Calculations on AsP3O4F4 [P1, No. 1] with rVV10 yield a volume of 16 A^3/atom.

With EAM (force field), we obtain for WCu4Al3 [P4/mmm, No. 123] a volume of 14 A^3/atom.

With HSE06+D3(BJ), we obtain for ZrTiTe4 [C2/m, No. 12] (+2.4% [100] uniaxial strain) a volume of 27 A^3/atom.

Calculations on HfZrSe2Te2 [P3m1] with vdW-DF3-opt2 yield a volume of 28 A^3/atom.